First-principles data

Zn$_3$YCa (space group Cmcm, orthorhombic) | DFT (r2SCAN) | permittivity at 633 nm (ε1) -12 | permittivity at 633 nm (ε2) 9.9